First-principles data

1. GaN (P63mc) with Ti on 6.25% of the Ga sites (2.7×10²¹ cm⁻³), periodic array of neutral dopants, at the undoped r2SCAN lattice, site symmetry m, no spin-orbit coupling: HSE06 on r2SCAN geometries (remark: not checked against measurements; another form is close in energy, and other methods may prefer it) CBM weight on Ti 0.6 %, conduction band edge spin splitting (minority minus majority) 0.014 eV